Computed values

## germanium monosulfide, neutral antisite Ge on the S sublattice in a sheet, 32-atom supercell, S-rich conditions
PBE results
formation energy: 2.69 eV